1. ZrMo2O8 in P-3m1, point defect As_Mo, As doping level: 25%: revTPSS M_tot per cell 1 μB, maximum spin magnetic moment on a single atom 0.473 μB
2. Ge5Si2 in Imma, neutral point defect V_Si, supercell size: 28 atoms, chemical potential limit: Si-rich: PET-MAD-S 1.6 (machine-learned potential) (remark: doubtful: a label or description may not fit the structure that was computed) formation energy E_f 2.56 eV